DFT results

Task: estimate the ωB97X-D3(BJ) result for gaseous TaO(OH)(OtBu)2⁺ (doublet, cation of: bis(tert-butoxo)(hydroxo)oxotantalum).
Answer: Hirshfeld charge of the tantalum atom 1.01 e, Hirshfeld (stockholder) charge of the terminal O directly attached to the central Ta -0.15 e, net Hirshfeld charge of the hydroxide ligand -0.06 e, Hirshfeld charge on each tert-butoxo ligand 0.10 e, net Hirshfeld spin population at the Ta site 0.02 and Hirshfeld Nα − Nβ for the terminal O on the central Ta 0.90